DFT results

When GdLu7O12 (I212121) (at 300 K) is calculated with r2SCAN, the median mean free path of heat carriers is 140 nm, the median group velocity of heat-carrying phonons is 2.6 km/s and the median relaxation time τ of the heat carriers is 50 ps. We ran r2SCAN on Sr2Cu(HSeO3)2(SeO3)2 (P-1, #2) (evaluated at temperature T = 300 K) and found that its median mean free path of heat carriers is 24 nm, its median group velocity of heat-carrying phonons is 2.2 km/s and its median relaxation time τ of the heat carriers is 9.1 ps. We ran r2SCAN+rVV10 on aluminium oxychloride (AlOCl) (Pca21, #29) (evaluated at temperature T = 600 K) and found that its median mean free path of heat carriers is 3.3 nm, its median group velocity of heat-carrying phonons is 3.7 km/s and its median relaxation time τ of the heat carriers is 1.0 ps. When BiZn2ScO6 (bismuth zinc scandium oxide) (R3, #146) (evaluated at temperature T = 600 K) is calculated with r2SCAN, the median mean free path of heat carriers is 17 nm, the median group velocity of heat-carrying phonons is 2.9 km/s and the median relaxation time τ of the heat carriers is 4.8 ps.